DFT results

ωB97M-V//ωB97X-D3(BJ) run on dissociative ionization of gaseous AlCl₂(NH₂) by electron impact to give AlCl₂ + NH₂⁺ + 2 e⁻ (remark: not checked against measurements) finished: thermochemical threshold energy at 0 K = 15.75 eV
scalar-relativistic r2SCAN run on gallium–xenon neutral-atom pair in isolation, pair potential normalized to the Coulomb repulsion of the bare nuclei, lowest electronic state obtained (remark: not checked against measurements) finished: screening function (0.7 Å apart) = 0.0233, screening function (0.8 Å apart) = 0.0162, screening function (0.9 Å apart) = 0.0112, screening function (1 Å apart) = 0.00785, screening function (1.1 Å apart) = 0.00564, screening function (1.2 Å apart) = 0.00415
LDA + Kubo-Greenwood on PBEsol geometries run on amorphous Al3Ta, melt-quenched, atoms at rest (remark: the same calculation in r2SCAN missed its lab check on glasses; a learned potential made the glass) finished: residual resistivity = 166 μΩ cm
B3LYP-D4/C-PCM with 12 explicit outer waters run on [Fe(OH)₂(H₂O)₄]+ in aqueous media, octahedral structure, 2S + 1 = 6 finished: mean bond length from Fe to hydroxide = 1.922 Å, mean bond length from Fe to water = 2.136 Å, mean number of hydrogen bonds donated to the outer waters = 9, mean number of hydrogen bonds accepted from the outer waters = 5.7
r2SCAN run on ZrO₂ with the monoclinic P21/c structure and dual cation substitution by Y (12.5%) and Nb (12.5%), zero external stress, random alloy modelled by one Zr₂₄Y₄Nb₄O₆₄ SQS (remark: not checked against measurements) finished: mean optical permittivity = 4.92
r2SCAN run on hexagonal lanthanum(III) oxide (P3̄m1, #164), point defect Ptᵢ finished: distance from the Pt atom to its nearest neighbour, O (charge +4) = 2.08 Å, distance from the Pt atom to its nearest neighbour, O (charge +2) = 2.01 Å, distance from the Pt atom to its nearest neighbour, O (charge 0) = 2.04 Å
r2SCAN run on Si atom inserted into amorphous Ti₄₂Si₈N₅₀, geometry-optimized from the largest cavities, site average (remark: a learned potential made the glass) finished: Bader charge of Si (at rest) = 0.69 e, Bader volume of Si (at rest) = 15.1 Å³, magnetic moment of Si (at rest) = 0.0 μB, distance from Si to its nearest atom (at rest) = 1.93 Å
r2SCAN run on O vacancy in the vicinity of the a-Al₂O₃/a-ZrO₂ interface, 4.2 Å into a-ZrO₂ from interface 1, 3 Zr neighbors, EF = E_VBM(a-ZrO₂), O₂ molecule reference (remark: one site in one model; a nearby site is lower; a lower state of another sort isn't counted; a lower structure may be missing; not checked against measurements) finished: formation energy (charge +2) = -0.50 eV
ωB97M-V//ωB97X-D3(BJ) run on gaseous Hf(CH2Ph)Cl3, name: (benzyl)trichlorohafnium (remark: not checked against measurements) finished: vertical ionization energy = 8.59 eV, adiabatic ionization energy (the cation is rearranged) = 7.60 eV, vertical electron affinity = 0.57 eV, adiabatic electron affinity (the anion is rearranged) = 1.02 eV, anion vertical detachment energy (the anion is rearranged) = 1.66 eV
ωB97M-V//ωB97X-D3(BJ) run on the gas-phase dissociation ZrCl(NH2)3⁻ → Zr(NH2)3 + Cl⁻ (remark: not checked against measurements; the ion is at best metastable; a dipole-bound anion wouldn't show in this basis) finished: dissociation energy at 0 K = 1.57 eV
transition-state theory on r2SCAN+rVV10 run on a-Si₃N₄ surface bearing 4.3 NH₂ groups and 4.3 NH groups per nm², reaction N-H* + Ru(EtCp)2 → N-Ru(EtCp)* + EtCpH (Ru(EtCp)2 = bis(ethylcyclopentadienyl)ruthenium) at a full inhibitor layer of acetic acid (bound by AcOH + NH2* → C2H3O2* + NH3; 4.3 per nm²), less one molecule per cell,, 1.16 nm² supercell, gas pressure 10 Pa (remark: not checked against measurements; its edge-sharing tetrahedra may be unusually reactive; one patch of a glass that a learned potential made; the separated products may be too high; the slab has a lower form; with estimated vibrations) finished: Arrhenius activation energy of desorption of the gaseous product (250 °C) = 1.23 eV, log10 of the prefactor of desorption of the gaseous product in s⁻¹ (250 °C) = 18.4, log10 of the rate constant of desorption of the gaseous product in s⁻¹ (250 °C) = 6.5
r2SCAN-D4/SMD//B3LYP-D4 with no outer waters run on aqueous conversion of [VO2(C3H2O4)(H2O)]⁻ (distorted trigonal bipyramidal, singlet, ligand bound by 2 carboxyl O) to [VO2(C3H2O4)(H2O)2]⁻ (octahedral, singlet, ligand bound by 2 carboxyl O), balanced by liquid water; ligand, in any protonation state: malonate (remark: not checked against measurements) finished: standard Gibbs energy change at 25 °C = 16.3 kJ/mol